Calculated properties

We ran r²SCAN on neutral interstitial Sb (Sb<sub>i</sub>) in tetragonal InB<sub>4</sub>PSb<sub>4</sub> (I-4, tetragonal) (vs. pure elements, 30 atoms/cell) and found that its formation energy is 5.3 eV.
When an As-on-Sb substitution (AsSb) (next to 4 Ga) in orthorhombic Ga<sub>3</sub>AlSb<sub>4</sub> (gallium aluminum antimonide) (Amm2, orthorhombic) (1 out of 16) is calculated with r²SCAN, the lattice parameter a is 4.333 Å, the b lattice parameter is 8.653 Å, the unit-cell edge length c is 12.22 Å, the doped-site bond distance d<sub>avg</sub>, averaged over the 4 nearest neighbours is 2.517 Å and the atomic volume change ΔΩ/Ω<sub>0</sub> is -1.371 %.
We ran r²SCAN on a neutral W-on-Mo antisite (WMo) in tetragonal W<sub>2</sub>MoGe<sub>2</sub>Si<sub>4</sub> (I4mm, tetragonal) (cell size N<sub>atoms</sub> = 36) and found that its mean radial shift ⟨Δr⟩ of the defect's first neighbours (negative if inward) is 0.002 Å and its largest displacement magnitude among host-lattice atoms is 0.004 Å.
When the (100) surface of MgInAl (P4/nmm) (10.8 Å film) is calculated with r²SCAN, the surface formation energy is 0.6 J m⁻².
We ran HSE on Mg2RhAl3 (P63/mmc) and found that its D(E) averaged from about 0.4 eV below to about 0.4 eV above E<sub>F</sub> is 0.318 states/eV per atom.
We ran r²SCAN+D3(BJ)-ATM on Bi substituting for Ti (site 2 of 3) in Ti10Ga6N (P-31m) (1 in 20) and found that its D(E) averaged from about 0.4 eV below to about 0.4 eV above E<sub>F</sub> is 0.765 states/eV per atom.
We ran GGA-PBEsol on the (001) surface of Pb2SO4F2 (C2/c) (8.2 Å film) and found that its EA is 2.1 eV.
We ran HSE on the (110) face of tetragonal Rh<sub>5</sub>Cu intermetallic (P4/mmm, tetragonal) (7.6-Å-thick slab) and found that its D(E) averaged from about 0.2 eV below to about 0.2 eV above E<sub>F</sub> is 1.070 states/eV per atom.